DFT results

At the DFT-r2SCAN level, Sc2MgZrN [P4/mmm] shows a ρλ product along the least favorable axis of 27.0 ×10⁻¹⁶ Ω m².